DFT results

We ran HISS on the (100) surface of B5P2AsSb2 (space group C2) (7.7 Å film) (remark: doubtful: it includes the strain energy of another functional's geometry) and found that its E$_{surf}$ is 2.13 J/m².
When a (110)-oriented Ir$_{3}$Ru surface (space group P4/mmm, no. 123) (7.6 Å film) is calculated with DFT-LDA (remark: doubtful: it includes the strain energy of another functional's geometry), the E$_{surf}$ is 4.00 J/m².
We ran DFT (PBEsol) on a (010)-oriented TaCaBa$_{2}$O$_{6}$ surface (space group C2/m, no. 12) (8.9 Å film) and found that its E$_{surf}$ is 1.01 J/m².
When a (010)-oriented MoVO$_{5}$ surface (space group Cm, no. 8) (7.4 Å film) is calculated with DFT (PBEsol), the E$_{surf}$ is 0.69 J/m².